Compound	Theory	Remark	Result
gas-phase reaction RhCp(CO)(PEt3) → RhCp(CO) + PEt3	CCSD(T)//PBE0-D3(BJ)	not checked against measurements; a ground state's spin is unsure	bond dissociation enthalpy (BDE) at 298 K 271.4 kJ mol⁻¹
gas-phase reaction Hf(nPr)Cl3 → HfCl3 + nPr	ωB97M(2)//PBE0-D3(BJ)	not checked against measurements	bond dissociation enthalpy (BDE) at 298 K 310.9 kJ mol⁻¹
gas-phase reaction La(OH)3 → La(OH)2 + OH	ωB97M(2)//PBE0-D3(BJ)	not checked against measurements	bond dissociation enthalpy (BDE) at 298 K 500.9 kJ mol⁻¹
gas-phase reaction YMe3 → YMe2 + Me	PBE0-D3(BJ)	not checked against measurements	bond dissociation enthalpy (BDE) at 298 K 261.7 kJ mol⁻¹; ΔS of reaction at T = 298 K and p = 1 bar 138 J/(mol K)
gas-phase reaction TaMeCl4 → TaMeCl3 + Cl	ωB97M(2)//PBE0-D3(BJ)	-	bond dissociation enthalpy (BDE) at 298 K 374.9 kJ mol⁻¹
gas-phase reaction Co(CO)2(NO)(SMe2) → Co(CO)2(NO) + Me2S	r2SCAN-D4//PBE0-D3(BJ)	this method missed its lab check; the program warned about an electronic state	bond dissociation enthalpy (BDE) at 298 K 138.9 kJ mol⁻¹
gas-phase reaction NbI5 → NbI4 + I	CCSD(T)//PBE0-D3(BJ)	not checked against measurements	bond dissociation enthalpy (BDE) at 298 K 131.1 kJ mol⁻¹
gas-phase reaction Pt(EtCp)Me3 → Pt(EtCp)Me2 + Me	PBE0-D3(BJ)	not checked against measurements	bond dissociation enthalpy (BDE) at 298 K 211.6 kJ mol⁻¹; ΔS of reaction at T = 298 K and p = 1 bar 178 J/(mol K)